First-principles data

When La₃Mg₄Cd₄ in R-3m is calculated with DFT-r2SCAN, the magnetization M is 0.00 μB/atom.

When Na₁₃Ni₇O₂₀ in P2/m is calculated with r2SCAN+U (remark: the magnetic order is undecided), the magnetization M is 0.03 μB/atom.

We ran DFT-r2SCAN on La3Cu3O7 in Cm (remark: the magnetic order is undecided) and found that its magnetization M is 0.15 μB/atom.

When MgCoH₃ in Pnma is calculated with DFT-r2SCAN, the magnetization M is 0.00 μB/atom.

We ran DFT-r2SCAN on Cs3PaO4 in Pmm2 and found that its magnetization M is 0.00 μB/atom.

We ran DFT-r2SCAN on Cu₂CoMnS₄ in I-42m (remark: the magnetic order is undecided) and found that its magnetization M is 0.38 μB/atom.

We ran DFT-PBE on Cs₃Au₃As₂ in R-3m and found that its magnetization M is 0.00 μB/atom.

When dolomite-type barium titanium borate is calculated with DFT-HSE06, the magnetization M is 0.00 μB/atom.